DFT results

At the ωB97X-D3(BJ) level, the transition state of the gas-phase addition MoO2(acac)2 + NH3 → MoO(acac)2(NH2)(OH) (singlet path; acac: acetylacetonate) shows an abs(ν_imag) of 1364 cm-1 and a sum of Hirshfeld atomic charges Σq over the fragment from reactant 1 of -0.02 e.

At the RPBE on r2SCAN+rVV10 geometries level, one In atom on free-standing monolayer 1H-MoSe2 with O in place of one Se of the upper face (remark: the same calculation in r2SCAN+rVV10 missed its lab check) shows a maximum binding energy over all sites, relative to the free atom (positive = bound) of 0.82 eV, an energy of the transition state for crossing the sheet, with the free atom as zero of 4.60 eV, a ΔE at the most stable site, relative to an adatom on the defect-free sheet of -0.34 eV and an energy relative to an adatom on the pristine sheet at the transition state for passing through of 5.08 eV.

According to r²SCAN, the Σ61 (954)[-111] symmetric tilt grain boundary in fcc Rh (remark: not checked against measurements) has a separation energy of 3.94 J m⁻².

According to HSE06, the (Vac_Si–Sn_Si) defect complex in c-elemental silicon (in its lowest form at each charge) (remark: the spin is unsure) has an ε(0/-1) − E_VBM at ΔV/V = -1.5% (hydrostatic) of 0.698 eV, an ε(0/-1) − E_VBM at ΔV/V = +1.5% (hydrostatic) of 0.711 eV, a charge transition level ε(0/-1) relative to the VBM at -2% biaxial strain in the (001) plane, most favorable defect orientation of 0.524 eV, a charge transition level ε(0/-1) relative to the VBM at +2% biaxial strain in the (001) plane, most favorable defect orientation of 0.508 eV, a thermodynamic transition level (0/-1) relative to the valence band maximum, uniaxial stress along [110] giving -1% strain, energetically preferred orientation of 0.617 eV and a thermodynamic transition level (0/-1) relative to the valence band maximum, uniaxial stress along [110] giving +1% strain, energetically preferred orientation of 0.636 eV.

At the ωB97M-V//ωB97X-D3(BJ) level, gaseous In(NMe2)2 (name: bis(dimethylamido)indium) (remark: a ground state's spin is unsure; spin-contaminated) shows an energy change on structural relaxation of the cation after vertical ionization of -0.78 eV.

According to r2SCAN+rVV10, a Ga atom (in C4H10Ga; bonded to 2 C, and to 2 O of the surface) of reacted GaEt3 (split into C4H10Ga (on O) and C2H5 (on Ga)) on bare amorphous InGaZnO₄ substrate (coverage 0.86 per nm²) (remark: one small patch, and a learned potential made the glass; other products may be lower) has a distance from Ga to its nearest bonded C neighbour of 1.96 angstrom, a maximum bond distance r_max(Ga–C) of 1.99 angstrom, a shortest Ga–O bond length to the surface of 1.93 angstrom, a length of the longest bond from gallium to surface oxygen of 2.01 angstrom and a height above the topmost non-hydrogen atom of the adsorbate-free surface of 0.1 angstrom.

According to RPBE, vacant O site near the boundary between non-crystalline HfO₂ and non-crystalline InGaZnO₄ (1.0 Å into the amorphous InGaZnO4 from interface 1, total charge 0, reaction: the O vacancy + H2 → 2 H on its cations) (remark: one path at one site in one model; an end point may not be fully relaxed; not checked against measurements) has a forward reaction barrier of 1.06 eV, a reverse activation energy of 0.37 eV and a ΔE = E_final − E_initial of 0.69 eV.

According to PBEsol ΔSCF on r2SCAN+rVV10 geometries, a Cl atom (in Cl3OW; bonded to W, and to Al and 2 Ru of the surface) of reacted WOCl4 (split into Cl3OW (on Al and Ru) and Cl (on Al and Ru)) on bare RuAl(110) (coverage 1.00 per nm²) (remark: not checked against measurements; other products may be lower) has a Cl 2p3/2 BE shift (after adding the work function of the surface without adsorbates, reference: Cl attached to W in WOCl₄ vapor) of -2.18 eV.

According to r2SCAN+rVV10 + harmonic transition-state theory on rescaled r2SCAN geometries and vibrations, interstitial sulfur diffusion in molybdenum (Mo) in No. 229 (under 1 bar of S2, as if the solution stayed dilute and no compound formed) (remark: not checked against measurements; the barrier differs much at the rougher settings that chose the path) has a log₁₀ of the permeability Φ (atoms m⁻¹ s⁻¹) at 100 °C of -31.4, a log₁₀ of the permeability Φ (atoms m⁻¹ s⁻¹) at 400 °C of -10.0 and a log₁₀ of the permeability Φ (atoms m⁻¹ s⁻¹) at 800 °C of 0.0.

At the scalar-relativistic Hartree-Fock level, an isolated Na⁰–Na⁰ atom pair (lowest electronic state found, relative to the separate atoms) (remark: not checked against measurements) shows an interatomic potential at 0.8 Å of 95.01 eV, an interatomic potential at 0.9 Å of 57.77 eV, an interatomic potential at 1 Å of 35.48 eV, an interatomic potential at 1.1 Å of 22.25 eV, an interatomic potential at 1.2 Å of 14.37 eV and an interatomic potential at 1.3 Å of 9.608 eV.

According to ωB97M-V//ωB97X-D3(BJ), the gas-phase electron-impact dissociative ionization SiF₃Br + e⁻ → F⁺ + SiF₂Br + 2e⁻ (remark: not checked against measurements) has a thermochemical threshold at 0 K of 24.26 eV.

According to PBE0-D3(BJ)//ωB97X-D3(BJ), gaseous SeO2Cl2 (name: dichlorodioxoselenium) (remark: this method's mean absolute error is over its lab check's limit) has an EA (adiabatic) of 3.65 eV.

At the PBEsol Born charges level, the cell's unreacted Ge-H bonds (7, held in place) around the step Ge-H* + SiMe3(NMe2) → Ge-SiMe3* + HNMe2 on Ge(100)-(2×1), with one H on each dimer atom (1.3 nm² cell) (remark: not checked against measurements; the product may have lower forms; rough, from few k-points) shows a total IR intensity of their stretching modes after the reaction step (electric field normal to the surface) of 143 km/mol.

At the HSE06 level, a near-interface O vacancy with added NH, for a-Al₂O₃ on a-InGaZnO₄ (0.7 Å into the amorphous InGaZnO4 from interface 2) (remark: one site in one model; a lower structure may be missing; the passivant doesn't stay bonded at the defect; includes a wider rearrangement of the stack; not checked against measurements) shows a reaction energy of passivation referenced to N₂ and H₂ molecules (exothermic < 0), Fermi level at amorphous InGaZnO₄ mid-gap of 0.92 eV and a passivation energy by reaction with NH₃ and release of H₂, negative if exothermic, Fermi level at midgap of amorphous InGaZnO₄ of 2.03 eV.

At the PBEsol (partly with r2SCAN force constants) + T-matrix and Boltzmann transport level, vanadium incorporated on the aluminum sublattice in zincblende aluminium arsenide in No. 216 (neutral, 2 unpaired electrons, 1e20 defects/cm³) (remark: the same calculation in r2SCAN missed its lab check; leaves out scattering by the defect's spin or reorientation) shows a lattice thermal conductivity at 300 K with defect scattering from the mass difference only of 61.8 W m-1 K-1 and a phonon thermal conductivity at 300 K with defect-induced force-constant changes but no mass difference of 48.6 W m-1 K-1.

According to r2SCAN+rVV10, the etch step (*Ge)(*GeH)(*Si)Si(OH) + H2O(g) + H2O(g) → (*GeH)(*Si)Si(OH)2 + *GeH + H2O(g) (H2O breaking the Si-Ge back bond, with a second H2O as the proton's relay) on Si₀.₅Ge₀.₅(100)-2×1 with one H saturating the dangling bond of each dimer atom (at the Si that starts bonded to O at 1.66, Si at 2.36, Ge at 2.40 and Ge at 2.47 Å, whose 2.40 Å bond breaks, 1.22 nm² cell) (remark: one random arrangement of the alloy) has a dipole change Δμ per cell along the outward surface normal (TS minus starting surface) of 0.20 e Å, a charge q on the reacting Ge at the TS geometry by Hirshfeld partitioning of -0.06 e, a charge q on the reacting Si at the TS geometry by Hirshfeld partitioning of 0.29 e and an outward dipole difference per cell, μ_final − μ_initial, between the surfaces after and before the step, with any gaseous product desorbed of -0.02 e Å.

According to rev-vdW-DF2//r2SCAN+rVV10, the reaction PH3 → PH2* + H* (with the H going to the surface's O, opening one of the surface's Si-O bonds) on amorphous SiO₂ with 4.1 OH/nm² (1.45 nm² cell) (remark: not checked against measurements; one patch of a glass that a learned potential made; the slab has a lower form) has a reaction energy from the separated reactants to the adsorbed products of 0.69 eV.

At the rev-vdW-DF2 level, a single Al atom adsorbed on a suspended 2H-WS₂ monolayer (remark: depends on the cell's size; not checked against measurements) shows an uncharged-defect formation energy (μ_Al from bulk fcc Al) of 2.13 eV.

At the transition-state theory on optB88-vdW//r2SCAN+rVV10 (no better than guessing on published processes) level, the initial uptake of HfCl4 after the inhibitor butyltrihydroxysilane (100 Pa; a layer with a one-molecule gap in each cell wherever it stays) on clean W(110) vs. amorphous SiO₂ with 4.1 OH/nm² (precursor at 10 Pa) (remark: r2SCAN+rVV10 missed its lab check on sticking probabilities; first steps on ideal surfaces, not a film's selectivity; one patch of a glass that a learned potential made; the slab has a lower form; this approach missed its lab check on selectivity; uptake on SiO2 may be too high; uptake on W(110) is rough) shows a log10 of the uptake selectivity for W(110) over SiO₂ (ratio of rates) at 250 °C of -6.9 and a log10 of the uptake selectivity for W(110) over SiO₂ (ratio of rates) at 350 °C of -6.7.

At the LDA level, rutile TiO₂ with 2 Lu_Ti and 1 V_O per 16-f.u. cell (lowest arrangement found, stress-free, space group P1, the ideal rutile cell's axes a ≤ b) (remark: not checked against measurements; the rutile cell can't hold a distortion that may lower it) shows a unit-cell dimension a of 4.580 angstrom, a cell length b of 4.603 angstrom, a cell length c of 2.994 angstrom, a volume per formula unit of 31.54 Å3 and a maximum deviation from 90° of the angles between lattice vectors of 2.2 degrees.

According to RPBE, the symmetric Σ25 (430) [001] tilt grain boundary of FCC Al (remark: not checked against measurements) has a separation energy of 1.51 J m⁻².

According to HSE06, an O vacancy with added N near the interface of amorphous Al2O3 on amorphous InGa3Zn2O8 (0.3 Å into the amorphous InGa3Zn2O8 from interface 1) (remark: one site in one model; includes a wider rearrangement of the stack; a lower structure may be missing; a nearby site is lower; a lower state of another sort isn't counted; not checked against measurements) has a dissociation energy for release of a free N atom, E_F at midgap of a-InGa₃Zn₂O₈ of 2.62 eV.

According to HSE06, O_i in a supercell of amorphous Al₂O₃ between TiN(001) electrode slabs (2.0 Å from the electrode's outer plane at interface 2, 8.6×10¹³ per cm²) (remark: one site in one model; includes a wider rearrangement of the stack; only its sign was checked against measurements) has an electron barrier shift (positive for an increase in effective work function) of 0.07 eV.

According to r2SCAN + Boltzmann transport with a constant relaxation time, Li₂PtH₂ in No. 71 (r2SCAN structure, axes a < b < c) (remark: this method missed its lab check on Hall coefficients for a constant mean free path; the mean Hall coefficient's sign depends on the scattering that is assumed; so anisotropic that a polycrystal's value can lie far from the mean; numerically unsure, as it hardly conducts in one direction) has an ordinary low-field Hall coefficient R_H for B ∥ a at 295 K (negative for electrons) of -0.468 ×10⁻¹⁰ m³/C, a low-field ordinary Hall constant at 295 K for a field applied along the b direction (positive if hole-like) of 6.27 ×10⁻¹⁰ m³/C, a low-field ordinary R_H (295 K, H ∥ c) of -0.773 ×10⁻¹⁰ m³/C and a direction-averaged initial slope dρ_H/dB of the ordinary Hall resistivity at 295 K (negative if electron-like) of 1.68 ×10⁻¹⁰ m³/C.

At the ωB97M-V//PBE0-D3(BJ) level, the gas-phase reaction CH3CHCCCH2 → CH3CCCCH + H2 (remark: this method missed its lab check on main-group barriers) shows a transition-state enthalpy relative to reactants at 298 K, one step of 344.6 kJ/mol.

At the harmonic transition-state theory on optB88-vdW//rev-vdW-DF2 level, the reaction Ni(CH₂CHCH₂)(CH₂CHCH)* → Ni(CH₂CHCH₂)* + CH₂CHCH* on Ni-terminated δ-Ni₂Si(100) (axes b < a < c) (remark: the same calculation in rev-vdW-DF2 missed its lab check on barriers; the saddle has no imaginary mode on a rigid slab) shows a log10 of the forward rate constant in s⁻¹ at 200 °C of 8.5, a log10 of the forward rate constant in s⁻¹ at 300 °C of 9.3, a log10 of the forward rate constant in s⁻¹ at 400 °C of 9.8 and a lg(k_rev/s⁻¹) at 300 °C, site-normalised, unit coverages of 9.5.

According to CCSD(T)//ωB97X-D3(BJ), the Ti(SiH₃)₃⁺ (rearranged structure) + SiH₃⁻ ion-pair channel of electron collisions with Ti(SiH₃)₄ in the gas phase (remark: not checked against measurements) has a thermochemical threshold at 0 K of 6.20 eV.

At the DD-RSH-CAM level, Ag on Si's site in 4H-SiC in P63mc (on the 2b site with 4 C neighbours at a mean 1.89 Å) shows a shortest Ag–C bond length, q = -1 of 2.13 angstrom, a silver displacement from the lattice site in the -1 charge state of 0.04 angstrom, a shortest Ag–C bond length, q = -2 of 2.15 angstrom and a silver displacement from the lattice site in the -2 charge state of 0.01 angstrom.

According to scalar-relativistic r2SCAN, an isolated pair of neutral F and Ir atoms (lowest electronic state found) has an energy of the HOMO with the atoms 0.5 Å apart of -4.58 eV, an energy of the HOMO with the atoms 0.6 Å apart of -5.33 eV, an energy of the HOMO with the atoms 0.7 Å apart of -4.82 eV, an energy of the HOMO with the atoms 0.8 Å apart of -4.47 eV, an energy of the HOMO with the atoms 0.9 Å apart of -4.08 eV and an energy of the HOMO with the atoms 1 Å apart of -3.86 eV.

According to RPBE ΔSCF on r2SCAN+rVV10 geometries, a surface Ni atom (bonded to 6 Al and 3 Ni, and to S of the adsorbate; 0.1 Å above the adsorbate-free surface's top heavy atom) beside reacted SF6 (split into F3S (on Ni) and 3 × F (on Al)) on bare NiAl(110) (coverage 1.08 per nm²) (remark: its lab check passed, but had no case like this; other products may be lower) has a Ni 2p3/2 binding energy (referenced to the Fermi level, calibrated to one measured line) of 853.73 eV and a Ni 2p3/2 chemical shift referenced to the substrate's own Ni 2p3/2 line of 0.86 eV.

At the LC-ωPBE-D3(BJ)/SMD//B3LYP-D4 level, the wet-etch step in which NH₃ in water breaks the Ge-O bond of Ge(OH)₃-OSiH₃ (cluster model of the oxide formed on SiGe) (3 further explicit waters, etchant at 1 mol/L, associative path) (remark: this method missed its lab check; the change with temperature is unreliable) shows a decadic logarithm of the Eyring–Polanyi rate per bond in s⁻¹ at 80 °C with etchant at 1 mol dm⁻³ of 0.5.

According to r2SCAN on r2SCAN+rVV10 geometries, the reaction B-N + NH3 → B-NH2 + H-N of one molecule with one B-N bond in a-SiBCN containing 8 at.% H (Si₂₈B₂₄N₅₄C₈H₁₀ cell) (at one 1.58 Å bond picked as typical, with the attacked B bonded to 3 N, and the leaving N to 3 B and 1 Si at angles of 103°, 106° and 136° to the bond) (remark: the same calculation in r2SCAN+rVV10 missed its lab check on reaction energies; the glass is a bond-switching model; other bonds change too; this glass's gap and easiest reactions may be those of defects) has a product-state energy with the free molecule plus empty glass as the zero of energy (negative = more stable) of 0.72 eV.